vacancy of Sn beside an adatom of H in free-standing monolayer 1T-SnS2 / HSE06 (remark: a lower bound, as the guest's own compounds aren't counted; not checked against measurements) / formation energy when neutral (Sn-rich, with H from H2 gas) 3.58 eV / formation energy when neutral (S-rich, with H from H2 gas) 2.23 eV
free-standing 2H-MoSe₂ monolayer with Ga at the Mo site / rev-vdW-DF2 (remark: not checked against measurements) / formation energy when neutral (from solid Ga and bcc Mo) 4.02 eV
free-standing 2H-MoS₂ monolayer with an adsorbed Ga atom / rev-vdW-DF2 (remark: depends on the cell's size; a carrier spreads over the cell; not checked against measurements) / formation energy when neutral (from solid Ga) 1.25 eV
V_S–F_S vacancy–substitution complex, coplanar, in isolated monolayer 2H-WS₂ / r2SCAN+rVV10 (remark: a lower bound, as the guest's own compounds aren't counted; not checked against measurements) / formation energy when neutral (W-rich, with F from F2 gas) 0.08 eV / formation energy when neutral (S-rich, with F from F2 gas) 2.63 eV
free-standing 2H-WTe₂ monolayer with Cr at the W site / rev-vdW-DF2 (remark: its spin or shape changed in this method; not checked against measurements) / formation energy when neutral (from bcc Cr and bcc W) 0.07 eV
W interstitial embedded within the layer of free-standing monolayer WSi₂N₄ / HSE06 (remark: the same atoms are lower as another defect; not checked against measurements) / formation energy when neutral (from bcc W) 10.61 eV
Si_Sn defect in a free-standing SnO monolayer / r2SCAN+rVV10 (remark: the same atoms are lower as another defect; a lower bound, as the guest's own compounds aren't counted; not checked against measurements) / formation energy when neutral (Sn-rich, with Si from diamond-structure Si) -0.44 eV / formation energy when neutral (O-rich, with Si from diamond-structure Si) -3.07 eV
W-site Hf next to a Se-site O in an unsupported 2H-WSe₂ monolayer / HSE06 (remark: a lower bound, as the guest's own compounds aren't counted; not checked against measurements) / formation energy when neutral (W-rich, with Hf from hcp Hf and O from O2 gas) -3.65 eV / formation energy when neutral (Se-rich, with Hf from hcp Hf and O from O2 gas) -4.62 eV
As substituting for Se in free-standing monolayer 1T-SnSe₂ / HSE06 (remark: not checked against measurements) / formation energy when neutral (from solid As and solid Se) 1.94 eV
Cr_Mo point defect in 1L Janus MoSSe (2H), free-standing / r2SCAN+rVV10 (remark: not checked against measurements) / formation energy when neutral (from bcc Cr and bcc Mo) 1.07 eV
N-site Ag substitutional in a freestanding hexagonal BN sheet / r2SCAN+rVV10 (remark: a lower bound, as the guest's own compounds aren't counted; not checked against measurements) / formation energy when neutral (B-rich, with Ag from fcc Ag) 6.26 eV / formation energy when neutral (N-rich, with Ag from fcc Ag) 8.95 eV
NO on Se's site in free-standing monolayer 1T-PtSe2 / r2SCAN+rVV10 (remark: depends on the cell's size; not checked against measurements) / formation energy when neutral (from N2 gas, O2 gas and solid Se) 1.31 eV